Computed values

ordered W0.5Mo0.5S1.75Se0.25 in P3m1 (-1% biaxial strain in the (0001) plane) was studied in GFN1-xTB (tight binding) (remark: doubtful), where its electron band mass equals 1.28 m_0. Within mBJ, InPS3 in C2/m (on the lattice of AgPS3) (remark: doubtful) is found to have an electron band mass of 1.65 m_0. Li2CaSiO4 in P3121 (+2.4% uniaxial strain along [0001]) was studied in GGA-PBEsol, where its electron band mass equals 0.62 m_0. ordered AlTe0.25Se0.375S0.375 in Cm (-2.25% biaxial strain in the (100) plane, other dimensions held) was studied in r2SCAN+D3(BJ), where its electron band mass equals 0.48 m_0. InBN2 in Aem2 was studied in vdW-DF-C09, where its electron band mass equals 0.50 m_0. Within LDA, ScGaO3 in P63/mmc is found to have an electron band mass of 0.39 m_0. Within GGA-PBEsol, ordered CsPbCl1.5I0.5Br in Pmm2 is found to have an electron band mass of 0.26 m_0. ordered W0.5Mo0.5S0.75Se1.25 in P3m1 (-3% biaxial strain in the (0001) plane) was studied in GFN1-xTB (tight binding), where its electron band mass equals 0.82 m_0. ordered W0.5Mo0.5Se0.25Te1.75 in P3m1 (-3% biaxial strain in the (0001) plane, other dimensions held) was studied in rev-vdW-DF2, where its electron band mass equals 0.44 m_0. BaSrHf2O6 in P4/mmm (+0.5% uniaxial strain along [001]) was studied in r²SCAN, where its electron band mass equals 0.48 m_0. Within GGA-PBE, ordered Sr0.5Ba0.5F2 in P4/mmm is found to have an electron band mass of 0.54 m_0. ordered Ca0.5Sr0.5ZrO3 in P4/mmm (at 3 GPa) was studied in GGA-PBE, where its electron band mass equals 0.51 m_0. LaAsIn2O6 in P-3m1 was studied in GGA-PBEsol, where its electron band mass equals 1.10 m_0. W2MoS4Se2 in P3m1 (-1% uniaxial strain along [0001]) was studied in GFN1-xTB (tight binding), where its electron band mass equals 0.83 m_0. ZnTe2O5 in Pbcn was studied in r²SCAN, where its electron band mass equals 1.06 m_0. β-CrPO4 was studied in r²SCAN (remark: not the ground state), where its electron band mass equals 1.33 m_0. Within GGA-PBE, LaNbO4 in P-4m2 (at 12 GPa) (remark: doubtful) is found to have an electron band mass of 0.81 m_0. YScIn2N4 in P1 was studied in LDA, where its electron band mass equals 0.15 m_0. cubic PbZrO3 in Pm-3m was studied in GGA-PBEsol, where its electron band mass equals 0.27 m_0. Zr2N2S in P63/mmc (+3% uniaxial strain along [1-100], other dimensions held) was studied in LDA, where its electron band mass equals 0.44 m_0. Within GGA-PBEsol, pyrite-type SnO2 (+1% biaxial strain in the (111) plane) (remark: doubtful: the gap is so narrow that the bands may be inverted) is found to have an electron band mass of 0.08 m_0. Experimentally, unstrained SnO2 (P42/mnm) has an electron mass of 0.3 m_e (density-of-states). BaPbTi2O6 in Pmm2 (+1.5% biaxial strain in the (100) plane) was studied in r²SCAN (remark: doubtful: it relaxed to a cell whose proportions differ from the given one's by over 8%), where its electron band mass equals 0.78 m_0. ZrSi2O6 in C222 (+1.5% shear strain between [001] and [100]) was studied in GGA-PBE, where its electron band mass equals 0.64 m_0. ordered SnHf0.5Zr0.5O3 in P4/mmm (on the lattice of Pb2HfZrO6) was studied in LAK (remark: doubtful), where its electron band mass equals 0.29 m_0. Within GGA-PBEsol, TaNbO5 in P2/m (remark: doubtful) is found to have an electron band mass of 1.48 m_0. KCrAs2S7 in C2 was studied in GGA-PBEsol, where its electron band mass equals 0.39 m_0. Y2Ga5N7 in R-3m was studied in LDA, where its electron band mass equals 0.26 m_0. Within r²SCAN, ordered CdS0.25Se0.5Te0.25 in Pm (+2% biaxial strain in the (001) plane, other dimensions held) is found to have an electron band mass of 0.10 m_0. Within AM05, MgCd2ZnO4 in P3m1 (-0.5% biaxial strain in the (11-20) plane) is found to have an electron band mass of 0.11 m_0. TiSiC2 in R3m (+2% biaxial strain in the (0001) plane) was studied in r²SCAN, where its electron band mass equals 0.71 m_0. YScTa2O8 in P2 was studied in GGA-PBE (remark: doubtful), where its electron band mass equals 1.81 m_0. Within PW91, ordered Ga0.5Al0.5As in Cm (-1.6% uniaxial strain along [100]) is found to have an electron band mass of 0.08 m_0.